DFT results

Within PBEsol, the V(Si)^0 defect (6-fold site) in PdPt2Si4 (space group R-3m) (periodic cell with 28 atoms) is found to have an average DOS within approximately ±0.4 eV of the Fermi level of 0.316 states/eV per atom.
Within PBEsol, the Ge(Ir) defect in IrNb3 (space group Pm-3n) (1 in every 8 substituted) is found to have an average DOS within approximately ±0.4 eV of the Fermi level of 0.781 states/eV per atom.
Al substituting for Ga (site 1 of 3) in Ca4MgGa3 (space group P4/mmm) (1 in 12) was studied in r²SCAN+SOC, where its average DOS within approximately ±0.4 eV of the Fermi level equals 0.437 states/eV per atom.
Within LDA, As4CaCo6 (space group P-6m2) is found to have an average DOS within approximately ±0.4 eV of the Fermi level of 0.719 states/eV per atom.
Hg substituting for Ga in Ca3Pt4Ga4 (space group I-42m) (1 in 12) was studied in r²SCAN+SOC, where its average DOS within approximately ±0.4 eV of the Fermi level equals 0.347 states/eV per atom.
BaAg2BSe4 (space group I-42m) was studied in v2-sregTM, where its average DOS within approximately ±0.4 eV of the Fermi level equals 0.347 states/eV per atom.
Within N12, Sb substituting for Te in PtSeTe (space group C2/m) (1 in 12) is found to have an average DOS within approximately ±0.4 eV of the Fermi level of 0.350 states/eV per atom.
MoTe8W3 (space group Pm) was studied in rev-vdW-DF2, where its average DOS within approximately ±0.4 eV of the Fermi level equals 0.283 states/eV per atom.
The Al(Fe)^0 defect in AlFe4W (space group F-43m) (periodic cell with 24 atoms) was studied in PBEsol, where its average DOS within approximately ±0.4 eV of the Fermi level equals 0.986 states/eV per atom, its spin polarisation of the electronic states near the Fermi level equals -6.78 %, its net spin magnetization integrated over the cell equals 19.48 μB and its largest single-site spin moment (m_max) equals 1.482 μB.
The In(W) defect in hexagonal tungsten monocarbide (space group P-6m2) (1 in every 18 substituted) was studied in PBEsol, where its average DOS within approximately ±0.4 eV of the Fermi level equals 0.231 states/eV per atom.
MoNb2Ta (space group Fm-3m) was studied in LDA, where its average DOS within approximately ±0.4 eV of the Fermi level equals 1.086 states/eV per atom.
LaAuZn2In (space group I-4m2) was studied in r2SCAN, where its average DOS within approximately ±0.4 eV of the Fermi level equals 0.590 states/eV per atom.
Within HSE06, the V(Pt)^0 defect (site 1 of 4) in Pt9Ti2Zn (space group P4/mmm) (periodic cell with 24 atoms) is found to have an average DOS within approximately ±0.4 eV of the Fermi level of 0.441 states/eV per atom.
Pd3Ge4 (space group R-3m) was studied in r²SCAN+rVV10, where its average DOS within approximately ±0.4 eV of the Fermi level equals 0.361 states/eV per atom.
The V(Ge)^0 defect (site 1 of 3) in Ge7Ni12Pd2 (space group P-6) (periodic cell with 42 atoms) was studied in r²SCAN+rVV10, where its average DOS within approximately ±0.4 eV of the Fermi level equals 0.566 states/eV per atom.
Au2InNi (space group P4/mmm) was studied in optPBE-vdW, where its average DOS within approximately ±0.4 eV of the Fermi level equals 0.468 states/eV per atom.
Within r2SCAN, the Ga(Al) defect in Al2La3 (space group P4/mbm) (12.5% Ga substitution) is found to have an average DOS within approximately ±0.4 eV of the Fermi level of 1.092 states/eV per atom.
Within PBEsol, HfTi3C2N2 (space group R-3m) is found to have an average DOS within approximately ±0.4 eV of the Fermi level of 0.321 states/eV per atom.
Within LDA, a neutral O vacancy in CaY2AlO (space group P4/mmm) (30-atom cell) is found to have an average DOS within approximately ±0.4 eV of the Fermi level of 0.543 states/eV per atom.
The V(Ta)^0 defect in Ru3Ta (space group C2/m) (periodic cell with 32 atoms) was studied in SCAN+rVV10, where its average DOS within approximately ±0.4 eV of the Fermi level equals 1.069 states/eV per atom.
Hf4Mn (space group I4/m) was studied in WC, where its average DOS within approximately ±0.4 eV of the Fermi level equals 1.050 states/eV per atom.
Within PBEsol, the V(Ba)^0 defect in BaGa2Pd3 (space group P6/mmm) (periodic cell with 36 atoms) is found to have an average DOS within approximately ±0.4 eV of the Fermi level of 0.302 states/eV per atom.
Within rVV10, the V(Sb)^0 defect in Mg3Pd4Sb (space group R-3m) (periodic cell with 32 atoms) is found to have an average DOS within approximately ±0.4 eV of the Fermi level of 0.395 states/eV per atom.
Within r²SCAN+D3(BJ)-ATM, BaCuGa3 (space group I4mm) is found to have an average DOS within approximately ±0.4 eV of the Fermi level of 0.406 states/eV per atom.
Within PBEsol, the Ir(Si)^0 defect (site 2 of 2) in CaIr2Si2Sr (space group P4mm) (periodic cell with 24 atoms) is found to have an average DOS within approximately ±0.4 eV of the Fermi level of 0.514 states/eV per atom.
Within rev-vdW-DF2, the Se(i)^0 defect in BiGeSe2Y4 (space group P2/m) (periodic cell with 32 atoms) is found to have an average DOS within approximately ±0.4 eV of the Fermi level of 0.280 states/eV per atom.
The Ru(Bi)^0 defect in Bi2RuSc6 (space group P-62m) (periodic cell with 27 atoms) was studied in HSE06, where its average DOS within approximately ±0.4 eV of the Fermi level equals 0.639 states/eV per atom.
Within r2SCAN, Bi substituting for Sn in BaAuSn (space group P63/mmc) (1 in 8) is found to have an average DOS within approximately ±0.4 eV of the Fermi level of 0.728 states/eV per atom.
Within r²SCAN+SOC, the Ca(Sc) defect in As5ScY4 (space group I4/m) (1 in every 4 substituted) is found to have an average DOS within approximately ±0.4 eV of the Fermi level of 0.129 states/eV per atom.
A neutral Ga vacancy (5-fold site) in BaIrPtGa2 (space group P4/nmm) (30-atom cell) was studied in HSEsol, where its average DOS within approximately ±0.4 eV of the Fermi level equals 0.405 states/eV per atom.
Within r2SCAN, a neutral Pt-on-Ni antisite in CoPt9Ni2 (space group P4/mmm) (48-atom cell) is found to have an average DOS within approximately ±0.4 eV of the Fermi level of 1.054 states/eV per atom, a spin polarisation of the electronic states near the Fermi level of -31.56 %, a net spin magnetization integrated over the cell of 23.69 μB and a largest single-site spin moment (m_max) of 2.302 μB.
Within r2SCAN, a Cu2Ti(100) slab (space group Cmcm) (15.7 Å thick) is found to have an average DOS within approximately ±0.4 eV of the Fermi level of 0.824 states/eV per atom.